Simulation summary

PBEsol+DMFT run on Fe5Pt3Ni2 (P4/mmm), Pd substituting for Ni, 25% Pd finished: max. long-lived d moment (PM state) = 2.538 μB, largest instantaneous d-electron local moment = 2.777 μB
PBEsol+DMFT run on L12 PtFe3 finished: max. long-lived d moment (PM state) = 2.272 μB, largest instantaneous d-electron local moment = 2.641 μB
PBEsol+DMFT run on Sn2Al3CoZr3 (P31m), neutral antisite Co on the Sn sublattice (Co(Sn)), 27-atom cell finished: max. long-lived d moment (PM state) = 0.355 μB, largest instantaneous d-electron local moment = 1.512 μB
PBEsol+DMFT run on VZrI6 (P-31m) (remark: not the ground state) finished: max. long-lived d moment (PM state) = 3.003 μB, largest instantaneous d-electron local moment = 3.146 μB
PBEsol+DMFT run on Nb5Co (P4/mmm) finished: max. long-lived d moment (PM state) = 0.389 μB, largest instantaneous d-electron local moment = 1.754 μB, QP mass enhancement = 1.234
PBEsol+DMFT run on NiMg2Br6 (C2/m) finished: max. long-lived d moment (PM state) = 1.884 μB, largest instantaneous d-electron local moment = 1.916 μB
PBEsol+DMFT run on orthorhombic CuGeO3 (Pmma) (remark: not the ground state) finished: max. long-lived d moment (PM state) = 0.863 μB, largest instantaneous d-electron local moment = 0.941 μB
PBEsol+DMFT run on L12 Ni3Ge, Zn at the Ge position (Zn(Ge)), 1 in 8 finished: max. long-lived d moment (PM state) = 0.122 μB, largest instantaneous d-electron local moment = 1.004 μB
PBEsol+DMFT run on VTi2C3 (I4/mmm) finished: max. long-lived d moment (PM state) = 0.131 μB, largest instantaneous d-electron local moment = 1.715 μB, QP mass enhancement = 1.117
PBEsol+DMFT run on NiMnF6 (R-3), (11-20) facet, 4.9 Å film finished: max. long-lived d moment (PM state) = 2.968 μB, largest instantaneous d-electron local moment = 3.066 μB
PBEsol+DMFT run on Sn2VS6 (R-3), freestanding sheet, 2 layers finished: max. long-lived d moment (PM state) = 0.486 μB, largest instantaneous d-electron local moment = 1.827 μB, QP mass enhancement = 1.378
PBEsol+DMFT run on VO (P4/nmm), (001) facet, 8.9 Å film finished: max. long-lived d moment (PM state) = 1.167 μB, largest instantaneous d-electron local moment = 2.109 μB, QP mass enhancement = 2.255
PBEsol+DMFT run on NiMnSe3 (R-3) finished: max. long-lived d moment (PM state) = 2.918 μB, largest instantaneous d-electron local moment = 3.228 μB
PBEsol+DMFT run on MnK2Cl6 (Fm-3m), F at the Cl position (F(Cl)), 1 in 24 finished: max. long-lived d moment (PM state) = 3.236 μB, largest instantaneous d-electron local moment = 3.447 μB
PBEsol+DMFT run on Co2MnTa (Fm-3m), neutral Mn monovacancy (V(Mn)), 32-atom cell finished: max. long-lived d moment (PM state) = 3.602 μB, largest instantaneous d-electron local moment = 3.755 μB
PBEsol+DMFT run on CrPS4 (C2/m), As substituting for P, 1 in 6 finished: max. long-lived d moment (PM state) = 3.102 μB, largest instantaneous d-electron local moment = 3.309 μB
PBEsol+DMFT run on CuMgNaF6 (P312), (11-20) facet, 10.3 Å film finished: max. long-lived d moment (PM state) = 1.799 μB, largest instantaneous d-electron local moment = 1.846 μB
PBEsol+DMFT run on Nb2Co7, (001) film, about 12 Å thick, with Ru for the outermost Co finished: max. long-lived d moment (PM state) = 0.425 μB, largest instantaneous d-electron local moment = 1.740 μB, QP mass enhancement = 1.517
PBEsol+DMFT run on Nb3LiO8 (P2_1/c) finished: max. long-lived d moment (PM state) = 0.050 μB, largest instantaneous d-electron local moment = 1.359 μB
PBEsol+DMFT run on ilmenite-type TiNiO3, Sn at the Ni position (Sn(Ni)), 25% Sn (remark: not the ground state) finished: max. long-lived d moment (PM state) = 1.876 μB, largest instantaneous d-electron local moment = 1.917 μB
PBEsol+DMFT run on TiAuZn2 (P4/mmm) finished: max. long-lived d moment (PM state) = 0.611 μB, largest instantaneous d-electron local moment = 1.821 μB, QP mass enhancement = 1.448
PBEsol+DMFT run on Co5Ir2 (C2/m), (001) facet, 5.6 Å film finished: max. long-lived d moment (PM state) = 1.187 μB, largest instantaneous d-electron local moment = 1.782 μB, QP mass enhancement = 2.497
PBEsol+DMFT run on TiZnN2 (Pna2_1), vanadium at the Ti position, 1 in 8 finished: max. long-lived d moment (PM state) = 0.935 μB, largest instantaneous d-electron local moment = 1.675 μB
PBEsol+DMFT run on Ti3Au4 (I4/mmm) finished: max. long-lived d moment (PM state) = 0.458 μB, largest instantaneous d-electron local moment = 1.699 μB, QP mass enhancement = 1.365